Computed values

orthorhombic WTi (Pbcm) was studied in DFT-r2SCAN, where its average atomic basin volume of titanium from Bader analysis equals 12.1 Å^3 and its average atomic basin volume of tungsten from Bader analysis equals 20.3 Å^3. triclinic Tl2Rb4S5 (P-1) was studied in r2SCAN+rVV10, where its average atomic basin volume of rubidium from Bader analysis equals 29.2 Å^3, its average atomic basin volume of thallium from Bader analysis equals 24.1 Å^3 and its average atomic basin volume of sulfur from Bader analysis equals 36.8 Å^3. Within DFT-r2SCAN, hexagonal AuCuTi4N2 (P-6m2) is found to have an average atomic basin volume of titanium from Bader analysis of 9.6 Å^3, an average atomic basin volume of copper from Bader analysis of 19.4 Å^3, an average atomic basin volume of gold from Bader analysis of 22.8 Å^3 and an average atomic basin volume of nitrogen from Bader analysis of 11.2 Å^3. orthorhombic In3PtSr (Pnma) was studied in DFT-r2SCAN, where its average atomic basin volume of strontium from Bader analysis equals 20.5 Å^3, its average atomic basin volume of platinum from Bader analysis equals 26.5 Å^3 and its average atomic basin volume of indium from Bader analysis equals 25.9 Å^3.